DFT results

| Formula | Space group | Theory | Result |
|---|---|---|---|
| Ba5Ag2Bi | I4/mcm | DFT (r2SCAN) | minimum Ag–Ag interatomic distance 3.10 angstrom; Ba–Ag nearest-neighbor distance 3.50 angstrom; Ba–Bi nearest-neighbor distance 3.79 angstrom |
| IrNa<sub>4</sub>O<sub>6</sub>Sb | C2 | DFT (r2SCAN) | effective mass of holes in the b direction 7.1 m0; effective mass of holes at an angle of 4° to [10−1] 7.4 m0; effective mass of holes at an angle of 2° to [101] 11 m0 |
| BrClHK<sub>3</sub> | P2<sub>1</sub>/m | r²SCAN+rVV10 shifted to the HSE06 gap | refractive index along c* at a wavelength of 589 nm 1.60; real part of the refractive index for E ∥ b at 589 nm 1.60; index of refraction along a at a wavelength of 589 nm 1.61 |
| LaMnNi3Al | P-6m2 | DFT (r2SCAN) | L* value 78; a* (CIELAB colour) 2; b* 2; chroma (C*<sub>ab</sub>) 3 |
| Ag<sub>2</sub>Al<sub>2</sub>Y | I4/mmm | DFT (r2SCAN) | ħω_p (intraband, unscreened) 5.96 eV; lowest unscreened intraband plasma energy over electric-field directions 5.54 eV; lowest bulk plasmon energy 12.32 eV; quasi-static Q<sub>LSPR</sub> (−ε<sub>1</sub>/ε<sub>2</sub>) at 633 nm 0.94; solar absorptivity of the opaque material 34 %; light transmittance τ<sub>v</sub> of a 10 nm layer 48 % |
| LaYMo2C3 | Cm | DFT (r2SCAN) | La-5d N(E<sub>F</sub>) per eV per La atom 0.57; La-4f N(E<sub>F</sub>) per eV per La atom 0.094; Y-4d N(E<sub>F</sub>) per eV per Y atom 0.51; Mo-4d N(E<sub>F</sub>) per eV per Mo atom 0.82; C-2p N(E<sub>F</sub>) per eV per C atom 0.15 |
| BiF<sub>6</sub>Fr<sub>2</sub>Rb | P2<sub>1</sub>/c | DFT (r2SCAN) | average Bader volume of Fr 42.5 Å^3; average Bader volume of Rb 25.3 Å^3; average Bader volume of Bi 17.3 Å^3; average Bader volume of F 18.5 Å^3 |
| Cu<sub>5</sub>Ge<sub>2</sub> | R-3m | DFT (r2SCAN) | Im ε<sub>inter</sub> at ħω = 0.5 eV 92; Im ε<sub>inter</sub> at ħω = 0.75 eV 29; Im ε<sub>inter</sub> at ħω = 1 eV 11; Im ε<sub>inter</sub> at ħω = 1.25 eV 6.1; Im ε<sub>inter</sub> at ħω = 1.5 eV 3.9; Im ε<sub>inter</sub> at ħω = 2 eV 2.1 |
| CoF<sub>4</sub>Fe | P2<sub>1</sub>/c | r²SCAN+U | electric field gradient V<sub>zz</sub> at Co -9.65 ×10²¹ V/m²; EFG asymmetry parameter η at the Co site 0.23; Co quadrupolar coupling constant C<sub>Q</sub> (absolute value) 98.0 MHz; highest nuclear quadrupole resonance frequency of cobalt 20.9 MHz; electric field gradient V<sub>zz</sub> at Fe 16.6 ×10²¹ V/m²; EFG asymmetry parameter η at the Fe site 0.29 |
| Ba2NiRhBi4 | Amm2 | r²SCAN+rVV10 | Ni–Bi nearest-neighbor distance 2.57 angstrom; Rh–Bi nearest-neighbor distance 2.66 angstrom; Ba–Bi nearest-neighbor distance 3.62 angstrom |
| Ca<sub>4</sub>N<sub>8</sub>PuTh<sub>3</sub> | R-3m | DFT (r2SCAN) | magnetic moment per atom 0.2 Bohr magnetons per atom |
| Ba<sub>3</sub>CuO<sub>8</sub>Ti<sub>2</sub> | C2/m | r²SCAN+U | saturation magnetisation μ_0M_s 0.053 T |
| AuNi<sub>4</sub>Se<sub>8</sub> | F-43m | DFT (r2SCAN) | Ni–Se nearest-neighbor distance 2.38 angstrom; Au–Se nearest-neighbor distance 2.49 angstrom |
| FrGdS<sub>4</sub> | P4/nbm | hybrid DFT (HSE06) | theoretical lowest direct bandgap 2.10 eV; theoretical band gap including spin-orbit coupling 2.06 eV |
| Co3Ir7 | C2/m | DFT (r2SCAN) | V/N 13 Å³ per atom |
| CoPtTeO6 | P42nm | hybrid DFT (HSE06) | theoretical band-gap energy 1.7 eV |